With r²SCAN, we obtain for Cs2 Na3 O4 Tl1 in P21/c, No. 14 an elastic constant (C11) of 64.9 GPa, an elastic constant (C12) of 29.3 GPa, an elastic constant (C13) of 26.7 GPa, an elastic constant (C22) of 51.9 GPa, an elastic constant (C23) of 31.5 GPa and an elastic constant (C33) of 69.0 GPa.

Calculations on Ga6 Ni1 Y1 in P4/mmm, No. 123 with r²SCAN yield an elastic constant (C11) of 143 GPa, an elastic constant (C12) of 50.1 GPa, an elastic constant (C13) of 80.1 GPa, an elastic constant (C33) of 134 GPa, an elastic constant (C44) of 41.2 GPa and an elastic constant (C66) of 35.8 GPa.